Ba₂CuN₂ (No. 139); DFT (r2SCAN); unscreened plasma energy of the conduction electrons: 2.04 eV; smallest principal Drude plasma energy ħω_p: 0.19 eV; ħω of the lowest plasmon: 1.18 eV; width of the transparency window above the plasmon: 0.66 eV; solar absorptance of an opaque sample: 70 %; VLT (10 nm film): 77 %
Sr3Ga5 (Cmcm); DFT (r2SCAN); unscreened plasma energy of the conduction electrons: 2.64 eV; smallest principal Drude plasma energy ħω_p: 1.94 eV; ħω of the lowest plasmon: 11.99 eV; solar absorptance of an opaque sample: 46 %; VLT (10 nm film): 17 %; hyperbolic spectral bandwidth Δ(ħω): 0.00 eV
NbRh (No. 10); DFT (r2SCAN); unscreened plasma energy of the conduction electrons: 5.48 eV; smallest principal Drude plasma energy ħω_p: 4.26 eV; ħω of the lowest plasmon: 10.05 eV; −ε1/ε2 at 633 nm: 0.22; solar absorptance of an opaque sample: 34 %; VLT (10 nm film): 17 %
YbIr₂Si₂ (No. 139); DFT (r2SCAN); unscreened plasma energy of the conduction electrons: 3.98 eV; smallest principal Drude plasma energy ħω_p: 3.58 eV; ħω of the lowest plasmon: 17.99 eV; solar absorptance of an opaque sample: 46 %; VLT (10 nm film): 32 %; hyperbolic spectral bandwidth Δ(ħω): 0.00 eV
Sc₅TaRu₆ (No. 65); DFT (r2SCAN); unscreened plasma energy of the conduction electrons: 6.28 eV; smallest principal Drude plasma energy ħω_p: 6.21 eV; ħω of the lowest plasmon: 11.41 eV; solar absorptance of an opaque sample: 44 %; VLT (10 nm film): 25 %; hyperbolic spectral bandwidth Δ(ħω): 0.00 eV
Rh₂SiBi (No. 26); DFT (r2SCAN); unscreened plasma energy of the conduction electrons: 3.42 eV; smallest principal Drude plasma energy ħω_p: 2.50 eV; ħω of the lowest plasmon: 19.00 eV; solar absorptance of an opaque sample: 47 %; VLT (10 nm film): 22 %; hyperbolic spectral bandwidth Δ(ħω): 0.01 eV
Ba₃Cu₃Si₂ (No. 166); DFT (r2SCAN); unscreened plasma energy of the conduction electrons: 3.14 eV; smallest principal Drude plasma energy ħω_p: 3.00 eV; ħω of the lowest plasmon: 10.74 eV; solar absorptance of an opaque sample: 55 %; VLT (10 nm film): 34 %; hyperbolic spectral bandwidth Δ(ħω): 0.00 eV
YMg₁₁Pd (No. 12); DFT (r2SCAN); unscreened plasma energy of the conduction electrons: 4.61 eV; smallest principal Drude plasma energy ħω_p: 4.45 eV; ħω of the lowest plasmon: 11.02 eV; −ε1/ε2 at 633 nm: 0.68; solar absorptance of an opaque sample: 25 %; VLT (10 nm film): 20 %